Simulation summary

compound; space group; system; functional; remark; result
Nb2MoWSe8; Pm; -; rev-vdW-DF2; -; density of states within about 0.4 eV of the Fermi level 0.427 states/eV per atom
Sc4GeS3; -; (100) film, about 8 Å thick; SG4; doubtful; density of states within about 0.2 eV of the Fermi level 0.328 states/eV per atom
Ti₄C; R-3m; (10-11) facet, 7.7-Å-thick slab; r²SCAN; -; density of states within about 0.2 eV of the Fermi level 0.944 states/eV per atom
Ti₃InN; C2/m; (010) facet, 4.1-Å-thick slab; r²SCAN; -; density of states within about 0.2 eV of the Fermi level 0.996 states/eV per atom
HfIrCu₄; F-43m; Au at the Ir position, sublattice concentration 1/4; r²SCAN; -; "lattice constant a 6.816 Å; mean distance from the doped site to its 16 nearest neighbours 2.879 Å; change in volume per atom 1.064 %"
W3MoS4Se2Te2; P3m1; neutral Se-on-S antisite (site 3 of 4), 48-atom cell; r²SCAN+D3(BJ); -; calculated gap between filled and empty levels 0.000 eV
FrTlCl₃; -; (110)-oriented film, thickness ~8 Å, F replacing the outermost Cl atoms; r²SCAN; -; electron affinity 3.65 eV
Pt4S3Se5; -; N substituting for Se (site 4 of 5) in a sheet, 20% N; GFN1-xTB (tight binding); -; "calculated widest gap near the Fermi level 0.634 eV; calculated gap between filled and empty levels 0.000 eV"
TaTi₃Ru₂Rh₂Co₄Al₄; Fmm2; -; SCAN+rVV10; -; calculated band gap 0.00 eV
Ra₄TeSH₄; Cmmm; -; GGA-PBEsol; -; "hole mass (harmonic mean over directions) 1.370 m_e; shear modulus (Hill average) 14.15 GPa; Young's modulus (Hill average) 37.25 GPa; highest zone-centre vibration of the computed cell 850.5 cm⁻¹; energy of mixing from Ra2TeH2 and Ra2SH2 in the I4/mmm structure 25.11 meV/atom; Poisson's ratio (Hill average) 0.316"
Cs₄TlCl₅; I4; -; HSE; -; "lattice constant a 10.95 Å; lattice constant c 7.005 Å"
Hf₈C₄N₃; C2/m; Ti at the Hf position (next to 4 C and 1 N), sublattice concentration 1/16; BEEF-vdW; -; density of states within about 0.4 eV of the Fermi level 0.254 states/eV per atom
ZnSnSb2; I-42d; Mn substituting for Sn, 25% Mn; optB86b-vdW+U; doubtful: the moment doesn't fit the electron count, so bands are partly filled on this k-mesh; "net spin moment of the cell 3.833 μB; largest spin moment on one atom 4.355 μB"
Ge3Si5; I-42m; Sn substituting for Ge (site 1 of 2), 1 in 24; r²SCAN; -; "lattice constant a 5.535 Å; lattice constant c 11.06 Å; mean distance from the doped site to its 4 nearest neighbours 2.546 Å; change in volume per atom 0.783 %"
MgHgZn2Te4; P3m1; (11-20) surface, 11.0 Å film; HSE; -; electron affinity 3.51 eV
RuNi₂Cu; P4/mmm; -; MACE-MPA-0 (machine-learned potential); -; volume 12.0 Å³/atom
K2TiBr4I2; C2/m; (001) surface, 18.7 Å film; HSE; -; electron affinity 4.26 eV
SrIrRh₂Ga₄; R-3m; (10-10) facet, 4.8-Å-thick slab; BLYP; doubtful: the cells may differ in a second way, such as a distortion that only some of them made, so their differences needn't come from the stated change; work function 3.44 eV
ordered Sc₀.₃₇₅In₀.₃₇₅Ga₀.₂₅N; C2/m; neutral In vacancy (site 2 of 2), pure-element reservoirs, 48-atom supercell; GGA-PBEsol; doubtful; formation energy 4.06 eV
RaPdO2; Cmcm; N substituting for O, 1 in 16; HSE; -; "lattice constant a 5.995 Å; lattice constant b 9.353 Å; lattice constant c 5.346 Å; mean distance from the doped site to its 2 nearest neighbours 1.940 Å; change in volume per atom 0.296 %"
VMo2CrN4; P3m1; Ti substituting for V, 1 in 4; r²SCAN; doubtful: it includes the strain energy of another functional's geometry; substitution energy -1.07 eV
YRh₄B₄; P4₂/nmc; Ag at the Rh position, 12.5% Ag-doped; r²SCAN; -; density of states within about 0.4 eV of the Fermi level 0.366 states/eV per atom
CsAlH2; Cmcm; (100) surface, 8.9 Å film; vdW-DF3-opt2; doubtful: it includes the strain energy of another functional's geometry; surface energy 0.41 J/m2
ordered VMoGe₁.₅Si₂.₅; Amm2; Hf at the vanadium position (next to 3 Ge and 7 Si), sublattice concentration 1/6; GGA-PBEsol; -; density of states within about 0.4 eV of the Fermi level 0.343 states/eV per atom